1. Ba₂CuGa₂ in C2/m, monoclinic: r²SCAN unscreened plasma energy of the conduction electrons 2.51 eV, minimum unscreened plasma energy over polarizations 2.32 eV, lowest plasmon energy 10.05 eV, solar absorptance of an opaque sample 46 %, daylight transmittance of a 10 nm film 31 %, width of the hyperbolic frequency range 0.00 eV